r2SCAN+rVV10 gives a stack of MoSe2, MoSe2 and WSe2 (bottom to top) in AbA BcB CbC stacking (site letters run upward, cations lowercase and anions uppercase, layers constrained to equal in-plane lattice constants) (remark: not checked against measurements) an interlayer distance between the facing atomic planes of layers 1 and 2 from the bottom of 3.250 Å and an interlayer distance between the facing atomic planes of layers 2 and 3 from the bottom of 3.256 Å.
optB86b-vdW gives a 5-layer stack of BN in Ab Bc Ca Ac Cb stacking (sites lettered from the bottom, anions in capitals) (remark: not checked against measurements) an interlayer distance between the facing atomic planes of layers 1 and 2 from the bottom of 3.258 Å, an interlayer distance between the facing atomic planes of layers 2 and 3 from the bottom of 3.251 Å, an interlayer distance between the facing atomic planes of layers 3 and 4 from the bottom of 3.263 Å and an interlayer distance between the facing atomic planes of layers 4 and 5 from the bottom of 3.255 Å.
rev-vdW-DF2 predicts that a 4-layer stack of H-MoTe2 in AbA BaB AcA CaC stacking (sites lettered from the bottom, anions in capitals) (remark: not checked against measurements) has an interlayer distance between the facing atomic planes of layers 1 and 2 from the bottom of 3.405 Å, an interlayer distance between the facing atomic planes of layers 2 and 3 from the bottom of 3.448 Å and an interlayer distance between the facing atomic planes of layers 3 and 4 from the bottom of 3.403 Å.
r2SCAN+rVV10 predicts that a 5-layer stack of WS2 in AbA BcB CbC BaB AcA stacking (registry given bottom first, anions in caps) has an interlayer distance between the facing atomic planes of layers 1 and 2 from the bottom of 3.129 Å, an interlayer distance between the facing atomic planes of layers 2 and 3 from the bottom of 3.127 Å, an interlayer distance between the facing atomic planes of layers 3 and 4 from the bottom of 3.119 Å and an interlayer distance between the facing atomic planes of layers 4 and 5 from the bottom of 3.128 Å.
optB86b-vdW gives a stack of MoS2, MoS2 and WS2 (bottom to top) in AbA BcB CaC stacking (site letters run upward, cations lowercase and anions uppercase, layers constrained to equal in-plane lattice constants) (remark: not checked against measurements) an interlayer distance between the facing atomic planes of layers 1 and 2 from the bottom of 3.035 Å and an interlayer distance between the facing atomic planes of layers 2 and 3 from the bottom of 3.057 Å.
LDA predicts that a 4-layer stack of MoSe2 in AbA BcB AbA BaB stacking (sites lettered from the bottom, anions in capitals) (remark: not checked against measurements) has an interlayer distance between the facing atomic planes of layers 1 and 2 from the bottom of 3.041 Å, an interlayer distance between the facing atomic planes of layers 2 and 3 from the bottom of 3.048 Å and an interlayer distance between the facing atomic planes of layers 3 and 4 from the bottom of 3.047 Å.
LDA predicts that 8L WSe2 (AbA BcB CaC AbA BcB CaC AbA BcB stacking) (registry given bottom first, anions in caps) (remark: not checked against measurements) has an interlayer distance between the facing atomic planes of layers 1 and 2 from the bottom of 3.081 Å, an interlayer distance between the facing atomic planes of layers 2 and 3 from the bottom of 3.087 Å, an interlayer distance between the facing atomic planes of layers 3 and 4 from the bottom of 3.087 Å, an interlayer distance between the facing atomic planes of layers 4 and 5 from the bottom of 3.088 Å, an interlayer distance between the facing atomic planes of layers 5 and 6 from the bottom of 3.087 Å and an interlayer distance between the facing atomic planes of layers 6 and 7 from the bottom of 3.086 Å.
rev-vdW-DF2 gives a 4-layer stack of InSe in AbbA CaaC AccA CaaC stacking (registry given bottom first, anions in caps) (remark: not checked against measurements) an interlayer distance between the facing atomic planes of layers 1 and 2 from the bottom of 3.008 Å, an interlayer distance between the facing atomic planes of layers 2 and 3 from the bottom of 3.074 Å and an interlayer distance between the facing atomic planes of layers 3 and 4 from the bottom of 3.079 Å.
rev-vdW-DF2 gives a 3-layer stack of α-In2Se3 (fourfold side down) in AbBcA CbBaC AbBcA stacking (sites lettered from the bottom, anions in capitals) (remark: not checked against measurements; rough, as the gap is nearly or fully closed) an interlayer distance between the facing atomic planes of layers 1 and 2 from the bottom of 2.962 Å and an interlayer distance between the facing atomic planes of layers 2 and 3 from the bottom of 2.958 Å.
optB86b-vdW gives multilayer MoS2 (N = 4 layers) in AbA/BcB/CaC/AbA registry (registry given bottom first, anions in caps) (remark: not checked against measurements) an interlayer distance between the facing atomic planes of layers 1 and 2 from the bottom of 3.036 Å, an interlayer distance between the facing atomic planes of layers 2 and 3 from the bottom of 3.035 Å and an interlayer distance between the facing atomic planes of layers 3 and 4 from the bottom of 3.036 Å.
rev-vdW-DF2 gives a stack of α-In2Se3-type Ga2Se3 (fourfold side down), α-In2Se3-type Ga2Se3 (fourfold side up) and α-In2Se3-type Ga2Se3 (fourfold side down) (bottom to top) in AbBcA BaCcB CaAbC stacking (sites lettered from the bottom, anions in capitals) (remark: not checked against measurements) an interlayer distance between the facing atomic planes of layers 1 and 2 from the bottom of 3.092 Å and an interlayer distance between the facing atomic planes of layers 2 and 3 from the bottom of 3.216 Å.